Simulation summary

- amorphous In-Ga-Zn oxide (In:Ga:Zn = 3:1:1), O atom (bonded to 3 In and 1 Ga; to 2 In and 1 Ga without the defect; 3.12 Å from the defect) at an O vacancy with one H 2.9 Å away (charge -1; as H on metal; the missing O was bonded to 2 In, 1 Ga and 1 Zn; the metals nearest to the vacant site are Ga at 1.4 Å, In at 2.0 Å, In at 2.2 Å, Zn at 2.4 Å and Ga at 3.2 Å): HSE06 on r²SCAN geometries (remark: such values missed their lab check; a learned potential made the glass; the structure isn't a minimum in HSE06; it may ionize in a larger cell; metals trap two of the electrons, and in HSE06 such forms are almost never as stable as charge +1) ¹⁷O C_Q 3.30 MHz